Calculated properties

[r2SCAN+rVV10 with HSE06 band edges] monoclinic Lu2SiO5(10-1)/cubic InAs(110) interface: ΔE_v (film relative to the substrate) = -2.89 eV, ΔE_c (film relative to the substrate) = 3.34 eV
[HSE06 + spin-orbit coupling] GaP0.9375Sb0.0625/Al0.875Ga0.125P on Al0.3125Ga0.6875P(110): ΔE_c (second layer relative to the first layer) = -0.465 eV, ΔE_v (first layer relative to the second layer) = 0.779 eV, computed band gap of the first layer = 1.898 eV, computed band gap of the second layer = 2.212 eV
[r2SCAN with HSE06 band edges] TiW on top of a-Al2O3 (remark: a learned potential made the glass; doubtful): φ_Bp = 4.647 eV
[r2SCAN+rVV10 with HSE06 band edges] monolayer Bi2Se3 on Pt(110) (remark: the sheet didn't stay whole; this method failed a lab check: a barrier's change between two contacts, against spectra): φ_Bp = 1.473 eV
[r2SCAN+rVV10 with HSE06 band edges] single-layer PdSe2/Al(100) (remark: the sheet didn't stay whole; this method failed a lab check: a barrier's change between two contacts, against spectra): φ_Bn = 1.175 eV, φ_Bp = 1.07 eV
[DFT (r2SCAN)] Ni2Si on Ge(001): specific interfacial energy = 1.30 J/m2
[r2SCAN+rVV10] I41/amd Zr9S2(101) on P4mm BaTiO3(210): shortest distance across the interface = 2.06 Å, interfacial dipole energy = 0.40 eV
[r2SCAN with hybrid band edges] a-Hf0.7Al0.3O1.13N0.48/single-layer MoTe2 interface (remark: a learned potential made the glass; this method failed its lab check): electron tunneling barrier = 1.468 eV, hole tunneling barrier = 1.733 eV
[r2SCAN with HSE06 band edges] WC/3C-SiC(110) interface (remark: this method failed its lab check): φ_Bn = 0.61 eV, φ_Bp = 1.62 eV; vs lab value: WC on SiC (6H): Schottky barrier for electrons 0.79 eV (n-type, contact deposited at 900 C), Schottky barrier for holes 1.81 eV (p-type, contact deposited at 900 C)
[r2SCAN+rVV10] tetragonal Ba3SiO5(112) covered by cubic Ag(111) (remark: this method failed a lab check: work of separation): work of separation W_sep = 0.43 J/m2
[r2SCAN+rVV10] orthorhombic AlTaO4(010) covered by rhombohedral KLaTe2(10-14): work of separation W_sep = 1.23 J/m2, shortest distance across the interface = 2.53 Å, interfacial dipole energy = -0.12 eV
[r2SCAN+rVV10] trigonal Ta2C(10-10) covered by cubic HoTe(100): work of separation W_sep = 2.97 J/m2, shortest distance across the interface = 2.37 Å, Φ(film) − Φ(substrate) = -2.09 eV
[r2SCAN+rVV10 with HSE06 band edges] tetragonal Sr4As2O(101)/hexagonal LaSeF(0001) interface: ΔE_v (film relative to the substrate) = 1.68 eV, ΔE_c (film relative to the substrate) = 0.98 eV
[r2SCAN+rVV10 with HSE06 band edges] cubic SrF2(111)/cubic HfO2(111) interface: ΔE_v (film relative to the substrate) = -2.59 eV, ΔE_c (film relative to the substrate) = 1.05 eV
[r2SCAN with HSE06 band edges] Be3Cu on top of a-HfO2 (remark: a learned potential made the glass; doubtful): φ_Bp = 4.276 eV
[r2SCAN+rVV10] cubic Ge(110) covered by tetragonal InGaAs2(112) [zincblende (110)], fit 3: ideal work of separation = 1.97 J/m2, minimum film–substrate interatomic distance = 2.44 Å, dipole at the interface = -0.24 eV